First-principles data

ordered Cs0.5Rb0.5F (P4/mmm)
functional: GGA-PBEsol
lowest q = 0 optical phonon frequency ν_opt (minus sign if imaginary): -33.77 cm⁻¹
average high-frequency dielectric constant: 2.562
n∞ (orientational average): 1.601
signed birefringence (nε − nω): 0.009

WMoSe4 (P-6m2), -1.2% biaxial strain in the (0001) plane
functional: PBE+D3(BJ)
lowest q = 0 optical phonon frequency ν_opt (minus sign if imaginary): 29.47 cm⁻¹
average high-frequency dielectric constant: 13.70
n∞ (orientational average): 3.702